MoAu3 (space group Fm-3m)
functional: EAM (force field)
remark: not the ground state; doubtful: the cell and its end members may not have kept one structure
energy of mixing from Mo and Au in the Im-3m structure: 178.4 meV/atom